DFT results

When a N substitutional on P (N_P) in tetragonal Al4PAs2Sb in P-42m (on 1 of 8 sublattice sites) is calculated with r2SCAN+D4, the calculated widest band gap in the vicinity of the Fermi level is 0.774 eV and the calculated energy of the lowest unoccupied state relative to the highest occupied state is 0.774 eV.
We ran RPBE on a N substitutional on O (N_O) in rhombohedral barium lanthanum tantalum oxide (Ba2LaTaO6) in R-3 (dopant: N, 8.33%) and found that its calculated widest band gap in the vicinity of the Fermi level is 2.082 eV and its calculated energy of the lowest unoccupied state relative to the highest occupied state is 0.451 eV.
When monoclinic lead mercury zinc selenide (PbHg2Zn3Se6) in Cm is calculated with r2SCAN, the calculated widest band gap in the vicinity of the Fermi level is 1.288 eV and the calculated energy of the lowest unoccupied state relative to the highest occupied state is 1.288 eV.
We ran PBEsol+D3 on α-quartz GeO2 in P3121 and found that its calculated widest band gap in the vicinity of the Fermi level is 2.901 eV and its calculated energy of the lowest unoccupied state relative to the highest occupied state is 2.901 eV. As measured, it has a band gap of 6.6 eV (hexagonal, quartz type).
When a N substitutional on C (N_C) in trigonal Y3C2I in P-3m1 (on 1 of 8 sublattice sites) is calculated with PW91, the calculated widest band gap in the vicinity of the Fermi level is 0.317 eV and the calculated energy of the lowest unoccupied state relative to the highest occupied state is 0.000 eV.
We ran r2SCAN on a neutral Si interstitial in Si3Ge5 in P-43m (32-atom cell) and found that its calculated widest band gap in the vicinity of the Fermi level is 0.527 eV and its calculated energy of the lowest unoccupied state relative to the highest occupied state is 0.000 eV.
When monoclinic SiGe in Cm is calculated with rev-vdW-DF2, the calculated widest band gap in the vicinity of the Fermi level is 0.618 eV and the calculated energy of the lowest unoccupied state relative to the highest occupied state is 0.618 eV. When Si0.5Ge0.5 (alloy, amorphous) is measured, the optical gap is 1.43 eV (film, hydrogenated a-Si,Ge:H, about 50 at.% Ge, magnetron sputtered, Tauc plot).
When a Pb substitutional on Ca (Pb_Ca) (next to 2 Se and 4 Te) in cubic Ca4Te3Se in Pm-3m (on 1 of 16 sublattice sites) is calculated with HSE06@PBE, the calculated widest band gap in the vicinity of the Fermi level is 2.569 eV and the calculated energy of the lowest unoccupied state relative to the highest occupied state is 2.569 eV.
When a neutral As antisite on the Sb site (As_Sb) (site 3 of 3) in triclinic Al2AsSb in P1 (24-atom supercell) is calculated with PBE, the calculated widest band gap in the vicinity of the Fermi level is 0.660 eV and the calculated energy of the lowest unoccupied state relative to the highest occupied state is 0.660 eV.
We ran TPSS on a Bi substitutional on Sb (Bi_Sb) in orthorhombic Al4As3Sb in Pmm2 (on 1 of 4 sublattice sites) and found that its calculated widest band gap in the vicinity of the Fermi level is 0.772 eV and its calculated energy of the lowest unoccupied state relative to the highest occupied state is 0.772 eV.
We ran HSE06@PBE on a neutral missing Si atom (v_Si) in orthorhombic SnSiO4 in C2221 (24-atom supercell) and found that its calculated widest band gap in the vicinity of the Fermi level is 2.385 eV, its calculated energy of the lowest unoccupied state relative to the highest occupied state is 2.385 eV, its net spin magnetic moment per cell is 4 μB and its maximum spin magnetic moment on a single atom is 0.687 μB.
We ran PBEsol on a Hg substitutional on Sb (Hg_Sb) (next to 2 S, 1 Se and 3 Te) in monoclinic Sb2SeSTe in P2/m (dopant: Hg, 25%) and found that its calculated widest band gap in the vicinity of the Fermi level is 0.467 eV and its calculated energy of the lowest unoccupied state relative to the highest occupied state is 0.000 eV.
We ran PW91 on hexagonal Ge3Si3N8 in P-6 and found that its calculated widest band gap in the vicinity of the Fermi level is 3.103 eV and its calculated energy of the lowest unoccupied state relative to the highest occupied state is 3.103 eV.
When a Sb substitutional on Sn (Sb_Sn) in a sheet of titanium tin sulfide (TiSn2S6) (on 1 of 6 sublattice sites) is calculated with PBE, the calculated widest band gap in the vicinity of the Fermi level is 0.313 eV and the calculated energy of the lowest unoccupied state relative to the highest occupied state is 0.000 eV.
When tetragonal ScSi2NbO8 in I-4m2 is calculated with HSE06, the calculated widest band gap in the vicinity of the Fermi level is 4.504 eV and the calculated energy of the lowest unoccupied state relative to the highest occupied state is 4.504 eV.
We ran BLYP+D3 on layered hexagonal AlN and found that its calculated widest band gap in the vicinity of the Fermi level is 3.973 eV and its calculated energy of the lowest unoccupied state relative to the highest occupied state is 3.973 eV. As measured, AlN (phase not stated) has a band gap of 6.2 eV (298 K, second group's measurement, ±0.1 eV, optical absorption).